Calculated properties

1. W (110), bare, reaction C3H9Si* + H2O → C3H10OSi + H* at a full inhibitor layer of chlorotrimethylsilane (bound by SiMe3Cl → SiC3H9* + Cl*; 2.0 per nm²), 1.48 nm² surface unit cell, gas-phase pressure of 10 Pa: transition-state theory on rev-vdW-DF2//r2SCAN+rVV10 (remark: r2SCAN+rVV10 missed its lab check on layers' densities and losses; a higher saddle may lie on the way; with estimated vibrations) base-10 logarithm of the reverse rate coefficient in s⁻¹ at 250 °C 0.1, log10 of the reactive sticking coefficient at 250 °C -4.3